Computed values

| compound | case | theory | remark | lower limit of log10 of the uptake rate on W(110) over that on Si3N4 (150 °C) | lower limit of log10 of the uptake rate on W(110) over that on Si3N4 (250 °C) | lower limit of log10 of the uptake rate on W(110) over that on Si3N4 (350 °C) | upper limit of log10 of the uptake rate on W(110) over that on Si3N4 (150 °C) | upper limit of log10 of the uptake rate on W(110) over that on Si3N4 (250 °C) | upper limit of log10 of the uptake rate on W(110) over that on Si3N4 (350 °C) |
|---|---|---|---|---|---|---|---|---|---|
| pristine W(110) compared with an amorphous Si₃N₄ surface carrying 4.3 NH₂ and 4.3 NH groups per nm² | initial uptake of Mo(C6H6)2 after the inhibitor aniline (100 Pa; a full layer wherever it stays), precursor at 10 Pa | transition-state theory on optB88-vdW//r2SCAN+rVV10 (no better than guessing on published processes) | r2SCAN+rVV10 missed its lab check on sticking probabilities; first steps on ideal surfaces, not a film's selectivity; one patch of a glass that a learned potential made; the limits are for a further step that takes 1 s or no time; the slab has a lower form; this approach missed its lab check on selectivity; uptake on Si3N4 may be too low; uptake on W(110) is rough | 6.2 | 5.1 | 4.4 | 8.7 | 7.0 | 5.8 |